First-principles data

## tetragonal Ag2ZnGeSe4 [I-4], B replacing Ge (BGe), 1-in-5 replacement
r2SCAN results
theoretical largest spacing between adjacent energy levels near the Fermi level: 0.814 eV
theoretical E_gap (HOMO-LUMO): 0.000 eV

## tetragonal Ga2GeBi [I-42d]
PBEsol results
lowest zone-centre optic mode frequency (negative when imaginary): 35.99 cm⁻¹

## double perovskite Ca2AlTaO6
PBEsol results
compression modulus: 185 GPa

## (100) tetragonal CeCu2Si2 surface [I4/mmm], 6.0 Å slab
r2SCAN results
avg. NN distance rNN: 2.488 Å
film thickness (nucleus to nucleus): 4.229 Å
separation of the closest pair of atoms: 2.325 Å